According to hybrid DFT (HSE06), wurtzite CdS has a computed band-gap energy of 2.2 eV. Measurements on CdS (P63mc) find a band gap of 2.5 eV (298 K).
According to hybrid DFT (HSE06), CuBe$_2$GaTe$_4$ (I$\bar{4}$) has a formation energy per atom of -0.4 eV per atom.
At the DFT (r2SCAN) level, Mg$_2$InN (P$\bar{3}$m1) shows a ρ$_{calc}$ of 4.55 g/cm3, an energy relative to competing phases of 142 meV atom⁻¹, a cohesive energy per atom of 3.13 eV per atom and a N(E$_F$) of 0.27 per eV per atom.
According to DFT (r2SCAN), the BaAl$_4$O$_7$ (110) surface (C2/c) has an E$_{surf}$ of 1.4 J/m².
At the r2SCAN+rVV10 level, Ag$_2$HgGeSe$_2$S$_2$ (C2) shows a modulus of elasticity in shear of 13 GPa and a Young's modulus of 35 GPa.
According to DFT (r2SCAN), TiWAu (P4/nmm) has a formation energy per atom of -0.3 eV per atom.
According to r2SCAN+rVV10, LaCuIn (P-62m) has a computed band-gap energy of 0.0 eV.
At the hybrid DFT (HSE06) level, Y$_2$O$_2$Se (P$\bar{3}$m1) shows a computed band-gap energy of 3.2 eV.
According to hybrid DFT (HSE06), NiSc$_7$Br$_{12}$ (R$\bar{3}$) has a computed band-gap energy of 1.0 eV.
According to DFT (r2SCAN), rock-salt ScN has a κ$_{lat}$ along the a axis at room temperature from the phonon Boltzmann equation in r2SCAN of 39.35 W m-1 K-1, a r2SCAN lattice thermal conductivity κ$_L$ in the b direction at room temperature from the phonon Boltzmann equation of 39.35 W m-1 K-1, a lattice contribution to the c-axis thermal conductivity at room temperature from Boltzmann transport theory at the r2SCAN level of 39.35 W m-1 K-1, a MFP below which phonons contribute 50% of κ$_{lat}$ at room temperature (r²SCAN, BTE) of 46.0 nm, a κ$_L$ (avg., isotopically pure, 300 K, r2SCAN-BTE) of 39.36 W m-1 K-1 and a four-phonon scattering fraction for heat-carrying modes at room temperature from the Boltzmann transport equation with r2SCAN of 5.3 %. Experimentally, it has a thermal conductivity of 27.9 W/(m K) (cubic).
According to a learned potential, harmonic, on a structure that the potential relaxed and DFT didn't, TlCrO3 (Pnma) has a minimum optical mode frequency at Γ from a machine-learning force field (MLFF, imaginary modes negative) of 73 1/cm, a highest Γ-point phonon frequency without LO-TO splitting (machine-learning potential) of 670 1/cm, a minimum phonon frequency over cell-doubling q-points with a machine-learned interatomic potential (negative values denote imaginary frequencies) of 60 1/cm, a frequency of the most unstable phonon mode with a machine-learned interatomic potential (negative, or 0 if all modes are stable) of 0 1/cm, a maximum phonon frequency (machine-learning potential) of 677 1/cm and an average vibrational frequency calculated with a machine-learned force field of 346 1/cm.
According to Boltzmann equation in r2SCAN+rVV10, Li$_2$PtO$_2$ (Immm) has a coherence fraction κ$_C$/(κ$_P$ + κ$_C$) at room temperature from r2SCAN BTE calculations of 1.88 %, a max-to-min anisotropy ratio of the phonon thermal conductivity at room temperature from r²SCAN BTE calculations of 3.41, a κ$_{lat}$ along the lowest-conductivity axis (T = 300 K, BTE, r²SCAN) of 8.32 W m-1 K-1, a ⟨Γ/ω⟩ (phonon BTE, r2SCAN, 300 K) of 3.31 % and an average κ$_L$ at room temperature (BTE, r2SCAN) of 15.45 W m-1 K-1.